Simulation summary

crystal; symmetry; system; functional; computed minimum direct band gap [eV]; measured
InGaP2; R-3m; -; HISS+SOC; 0.894; Ga0.5In0.5P (alloy, F-43m): band gap 1.9 eV (298 K, direct, random alloy (disordered Ga/In))
CsO2Cl; Cmcm; -; HSE06 hybrid DFT; 4.538; -
Ga8Te3Se5; Cm; sheet, 2 layers; DFT-LDA; 1.050; -
ordered SnS₀.₂Se₀.₈(100) slab; #12; slab thickness = 12.1 Å; DFT (PBEsol); 0.670; -
2H-WTe₂; #194; ultrathin sheet, 3 ML; HSE06 hybrid DFT; 1.381; -
tin selenide SnSe₅; #12; -; HSE06+D3; 1.441; -
gallium aluminum phosphide Ga₂AlP₃; #9; (010) slab, slab thickness = 17.3 Å; SCAN; 2.017; -
zirconium tin sulfide ZrSn₄S₁₀; #12; ultrathin sheet, 1 ML; r2SCAN+D3(BJ); 1.716; -